Calculated properties

At the DFT (r2SCAN) level, InP (indium monophosphide) [F-43m] (in shear on (001) along [100], other stresses relaxed) (remark: past the peak, where the crystal may have given way) shows a length of the most stretched In–P bond at 30.6% shear strain of 2.633 Å.